reaction SiBr3* → SiBr2* + Br* on Si-terminated ZrSi2(021) (axes c < a < b)
functional: RPBE//rev-vdW-DF2
remark: not checked against measurements
reaction energy at infinite separation of the adsorbed species: -0.80 eV

β-Si₃N₄, Auᵢ, charge 0, spin 1/2, about C3h symmetry, nucleus: Si with 4 N at 1.72 to 1.75 Å, 3.09 Å from the atom with the most spin, mean of 6 alike
functional: DD-PBE0 on HSE06 geometries
Voronoi atomic spin population ρ: 0.002 electrons

4H-SiC, K_C, site 2b, first coordination shell 4 × Si, average site–Si distance 1.88 Å
functional: DD-RSH-CAM
remark: a lower state may be missing; an unsure finite-size correction
(+4/+5) CTL above the VBM: 0.64 eV
(+4/+5) CTL below the CBM: 2.70 eV

gas-phase reaction [V(NHMe)4]2 → 2 V(NHMe)4
functional: PBE0-D3(BJ)
remark: not checked against measurements; a ground state's spin is unsure
dissociation enthalpy (T = 298 K): 68.1 kJ mol⁻¹
reaction entropy at 298 K and 1 bar: 237 J/(mol K)

bare Cu(111) surface, reaction [C5H4N]* + Hf(NMe2)4 → NMe2* + [C5H4N]Hf(NMe2)3* (Hf(NMe2)4 = tetrakis(dimethylamido)hafnium) at a full inhibitor layer of pyridine (bound by pyridine → C5H4N* + ½ H2; 4.7 per nm²), less one molecule per cell,, 1.48 nm² surface unit cell, gas-phase pressure of 10 Pa
functional: transition-state theory on optB88-vdW//r2SCAN+rVV10
remark: not checked against measurements; from a constrained structure, not a true saddle; with estimated vibrations
log10 of the forward rate constant from the adsorbed state (s⁻¹) at 250 °C: -7.4

amorphous In-Ga-Zn oxide (In:Ga:Zn = 1:1:4), In atom (neighbours O at 2.03, 2.03, 2.08 and 2.12 Å; nearest metal Zn at 3.13 Å; 2.14 Å from the defect) at an O vacancy (charge +1; the missing O was bonded to 1 In and 3 Zn; nearest metals Zn at 1.7 Å, Zn at 1.9 Å, In at 2.1 Å, Zn at 2.5 Å and Ga at 3.6 Å)
functional: LAK on r2SCAN geometries
remark: not checked against measurements; a learned potential made the glass; it may ionize in a larger cell; the isotropic part lacks core polarization; this form is never the stable one in HSE06
¹¹⁵In hyperfine tensor average (A_xx + A_yy + A_zz)/3: 320 MHz
¹¹⁵In hyperfine coupling tensor principal component (smallest in magnitude): 294 MHz
middle eigenvalue of the In-115 hyperfine matrix (ordered by magnitude): 299 MHz
largest-magnitude eigenvalue of the In-115 hyperfine matrix: 369 MHz

Pca2₁ HfO₂ with 6.25% Sr on cation sites, compensated by vacancies on 3.12% of O sites, (111) film, equibiaxial strain 0%, one SQS realization, cell contents Hf₃₀Sr₂O₆₂
functional: r2SCAN+rVV10
Bader charge of Sr (average): 1.59 e
Bader charge of Hf (average): 2.72 e
Bader charge of O (average): -1.37 e

SrTiO₃ perovskite with 2 Nb on Ti sites and 1 strontium vacancy per 8 f.u., most favorable arrangement found, P2 symmetry, no external stress
functional: r2SCAN+rVV10
remark: not checked against measurements
effective coordination number (ECN) of niobium: 5.9
maximum Nb displacement from the ideal position: 0.10 Å
mean distance between titanium and its coordinating neighbours: 1.947 Å
shortest Ti bond length: 1.835 Å
effective coordination number (ECN) of titanium: 5.8
maximum Ti displacement from the ideal position: 0.16 Å

Pca2₁ Hf₀.₅Zr₀.₅O₂ with 6.25% Ga on cation sites, compensated by vacancies on 1.56% of O sites, (001) film, equibiaxial strain -3%, one SQS realization, cell contents Hf₁₅Zr₁₅Ga₂O₆₃
functional: r2SCAN+rVV10
unit-cell volume per cation site: 31.99 Å^3
average polar anion displacement relative to the fluorite structure: 0.269 Å
in-plane film stress, averaged over the two in-plane directions (tensile > 0): -14.8 GPa

rocksalt-structured Al₀.₆₇Sc₀.₃₃N with substitutional Gd at a cation fraction of 16.7%, no applied stress, one SQS realization with cell contents Al₂₄Sc₁₆Gd₈N₄₈
functional: r2SCAN+rVV10
effective CN of N: 5.1
average bond length l_av of N: 2.142 Å

Ti(NMe2)4 adsorbed on Mo(110), with half a layer of O in threefold hollows (2×1), coverage 0.89 × 10¹⁴ cm⁻², molecular state
functional: vdW-DF2
remark: not checked against measurements; at best metastable, as a reacted form is lower in r2SCAN+rVV10
E_slab+ads − E_slab − E_ads,free: -1.12 eV

a free-standing (001) film of 8 cation layers cut from monoclinic (P21/c) ZrO2, with 2 H2O taken up on each face per 27 Å² cell
functional: r2SCAN+rVV10
remark: not checked against measurements
mean effective coordination number CN_eff for cation plane 1 from the top surface and its counterpart from the bottom surface: 6.6
mean effective coordination number CN_eff for cation plane 2 from the top surface and its counterpart from the bottom surface: 6.7
mean effective coordination number CN_eff for cation plane 3 from the top surface and its counterpart from the bottom surface: 6.7
mean effective coordination number CN_eff for cation plane 4 from the top surface and its counterpart from the bottom surface: 6.7

hydrogenated amorphous silicon carbonitride (a-SiCN:H, 39 at.% H, Si₃₆N₂₂C₂₈H₅₄ cell), reaction Si-CH3 + H2S → Si-SH + CH4 of one molecule with one Si-CH3 bond, site selected as typical, Si–C distance 1.86 Å, first shell of 2 N and 2 C for the attacked Si, 3 H and 1 Si for the leaving C, Si–C–neighbor angles 110°, 111°, 112°
functional: r2SCAN+rVV10
remark: the glass is a bond-switching model
ZPVE contribution to the reactant-complex energy (w.r.t. the infinitely separated molecule and glass): 0.08 eV
ZPE correction to the barrier measured from the separated reactants (free gas and empty glass): 0.06 eV
ZPE correction to the reaction energy (relative to the free gas and the empty glass, by-product removed to the gas phase): 0.08 eV

interstitial C at the asymmetric 104° grain boundary (2 -3 5)/(-1 0 -1) in MnP-type NiSi, site ranked 1 of 147 from the most stable by a learned potential, 0.79 solute atoms per nm²
functional: RPBE
remark: not checked against measurements; may depend on the cell's size
E(segregated) − E(most stable site in bulk NiSi): -1.50 eV

monoclinic Ga₂O₃, (V_O–Li_Ga) defect complex, lowest formation energy configuration for each q
functional: DD-r2SCAN
remark: the supercell may bias an open shell's anisotropy; not checked against measurements
minimum eigenvalue of the elastic dipole tensor P(q = +1), electron chemical potential at the VBM (positive for a defect that expands the host): 2.3 eV
intermediate principal component of the defect elastic dipole in charge state +1, Fermi energy at the valence-band maximum, positive for a defect that expands the host: 3.3 eV
largest principal value of the elastic dipole tensor in charge state +1 with the Fermi level at the VBM (positive for lattice expansion): 6.1 eV

ferroelectric LiTaO3 in R3c, interstitial C
functional: hybrid DFT (HSE06)
remark: a lower state may be missing; a charge may not be stable; the host's gap is unsure; this method missed its lab check
(-1/0) CTL above the VBM: 4.31 eV
(-1/0) CTL below the CBM: 1.18 eV
(-2/-1) CTL above the VBM: 4.47 eV
(-2/-1) CTL below the CBM: 1.02 eV

atomic N adsorbed on α-quartz SiO2(0001) with 9.7 geminal silanols per nm², coverage 0.70 per nm², reacted: NOH (with OH from the surface, on Si)
functional: RPBE-D3//r2SCAN+rVV10
remark: the same calculation in r2SCAN+rVV10 missed its lab check; other products may be lower
energy of reactive adsorption from the gas phase, negative for exothermic adsorption: -1.16 eV

gas-phase reaction SnH3(NH2) → SnH2(NH2) + H
functional: a collision-limit estimate on PBE0-D3(BJ)
remark: not checked against measurements
upper bound on log10(k∞/s⁻¹) at 200 °C: -15.6
upper bound on log10(k∞/s⁻¹) at 300 °C: -10.0
upper bound on log10(k∞/s⁻¹) at 400 °C: -6.0

the gas-phase reaction SiEtCl3 → SiEtCl2 + Cl
functional: a collision-limit estimate on ωB97M(2)//PBE0-D3(BJ)
remark: not checked against measurements
upper bound on log10(k∞/s⁻¹) at 200 °C: -34.7
upper bound on log10(k∞/s⁻¹) at 300 °C: -25.7
upper bound on log10(k∞/s⁻¹) at 400 °C: -19.3

amorphous Al2O3 with 7.2 OH per nm², inhibitor layer of benzenethiol (bound by PhSH + OH* → C6H5S* + H2O), 1.11 nm² cell
functional: optB88-vdW//r2SCAN+rVV10
remark: r2SCAN+rVV10 missed its lab check on layers' densities and losses; one patch of a glass that a learned potential made; the full layer is unfavourable at 200 °C and 100 Pa; the slab has a lower form
differential adsorption reaction energy per molecule, 1.8 → 2.7 molecules/nm² (negative = exothermic): 0.21 eV
differential adsorption reaction energy per molecule, 2.7 → 3.6 molecules/nm² (negative = exothermic): 0.23 eV

amorphous InGaZnO4, O atom (bonded to 2 In, 1 Ga and 1 Zn; 3.46 Å from the defect) at an O vacancy (charge 0; the missing O was bonded to 1 Ga and 3 Zn; nearest metals Zn at 1.7 Å, Zn at 1.8 Å, Ga at 1.8 Å, Zn at 2.6 Å and In at 3.4 Å)
functional: DFT (r2SCAN)
remark: such values missed their lab check; a learned potential made the glass
NQCC C_Q for ¹⁷O: 3.07 MHz
quadrupolar asymmetry parameter η_Q: 0.38

adsorbed iridium cluster of 6 atoms on single-layer MoSe₂, best structure from the search, no reaction with the substrate
functional: r2SCAN+rVV10
remark: this method missed its lab check
formation energy per atom with respect to bulk metal: 2.88 eV
binding energy per atom relative to free atoms (positive = bound): 4.70 eV
energy to split into supported clusters of 3 and 3 atoms: 4.36 eV

pristine W(110), ordered monolayer of the phosphonic acid C4H11O3P (R-PO(OH)2 → RPO3* + H2, R = butyl), Γ = 4.72 molecules nm⁻², 1/cell
functional: optB88-vdW on rev-vdW-DF2 geometries
remark: not checked against measurements; noisy by about 0.05 eV
work function Φ of the uncoated substrate: 5.07 eV

otherwise hydrogen-passivated GaN(0001) with an in-plane strain of −1.5%, reaction NH2* + H* → NH3(g) (recombinative desorption) at two neighbouring top atoms (Ga-NH2 and Ga-H), fractional H surface coverage 0.75, slab supercell with 1.02 nm² surface area per side
functional: r2SCAN+rVV10
remark: not checked against measurements; the surface rearranged as it relaxed
energy change of reaction, final state = separated products: 2.94 eV
energy of reaction to the adsorbed products (desorption not included): 1.28 eV
energy needed to release the adsorbed product into the gas phase: 1.66 eV

brookite TiO₂(010) (Pbca, free-standing slab, 3 cation layers), hkl relative to a 9.2 Å × 5.4 Å × 5.1 Å cell, unpassivated
functional: r2SCAN+rVV10
remark: not checked against measurements
layer-averaged cation Bader charge (cation layer 1 from the surface, mean of top and bottom): 2.26 e
layer-averaged cation Bader charge (cation layer 2 from the surface, mean of top and bottom): 2.32 e

interstitial F in amorphous In-Ga-Zn oxide (In:Ga:Zn = 5:1:6), at a site where it rests at charge -1 as a fluoride ion, with F bonded to Zn at 1.95 Å, Zn at 2.05 Å, Zn at 2.12 Å, Fermi level at the conduction band minimum, against ½F2
functional: HISS
remark: a learned potential made the glass; not checked against measurements; one site in one model
energy required to form the defect in charge state -1: -3.68 eV

individual gallium atom on otherwise adsorbate-free silicon (100) with rows of buckled dimers forming a p(2×2) structure
functional: DFT (PBEsol)
remark: the same calculation in r2SCAN+rVV10 missed its lab check on metal adatoms
energy of adsorption from the free atom (negative for stable adsorption): -3.111 eV

5-layer stack of BN in Ab Ca Bc Ca Ac stacking, stacking listed bottom to top, anions in uppercase
functional: HSE06 on r2SCAN+rVV10 geometries
remark: not checked against measurements
VBM relative to the vacuum level above (at 0.98 of the way from Γ to K): -6.556 eV
layer 1 character of the valence-band maximum (bottom layer = 1): 0.00 %
layer 2 character of the valence-band maximum (bottom layer = 1): 4 %
layer 3 character of the valence-band maximum (bottom layer = 1): 93 %
layer 4 character of the valence-band maximum (bottom layer = 1): 3 %
layer 5 character of the valence-band maximum (bottom layer = 1): 0.00 %

wurtzite Al₀.₇₅Sc₀.₂₅N co-doped with Mg (2.08% of cation sites) and Si (2.08% of cation sites), no applied stress, one SQS realization with cell contents Al₃₄Sc₁₂SiMgN₄₈
functional: DFT (PBEsol)
v_L along c at constant D: 9.04 km s⁻¹

an O vacancy with added 2 H near the interface of amorphous HfO2 on amorphous InGaZn4O7, 5.4 Å into the amorphous HfO2 from interface 1
functional: HISS
remark: one site in one model; the defect moves or rebonds away from this site; a lower structure may be missing; the passivant doesn't stay bonded at the defect; not checked against measurements
passivation reaction energy referenced to H₂ molecules, with the Fermi level at mid-gap of amorphous InGaZn₄O₇ (negative = exothermic): -3.55 eV

aqueous reaction [HfF₃(OH)₂(H₂O)]⁻ (OC-6, S = 0) → [HfF₃(OH)₂]⁻ (TBPY-5, S = 0), mass-balanced with liquid-phase water
functional: r2SCAN-D4/SMD//B3LYP-D4 with no outer waters
remark: not checked against measurements
ΔG° at 25 °C: 16.9 kJ mol⁻¹

NiAs-type LaI, r2SCAN-relaxed structure
functional: DFT (r2SCAN)
remark: the structure isn't fully relaxed; without dispersion, so weakly bound layers or chains may lie too far apart
G/A (ballistic) across (0001): 0.117 ×10¹⁵ S/m²
G/A (ballistic) across (101̄0): 0.256 ×10¹⁵ S/m²
G/A (ballistic) across (112̄0): 0.260 ×10¹⁵ S/m²
G/A (ballistic) across (101̄1): 0.245 ×10¹⁵ S/m²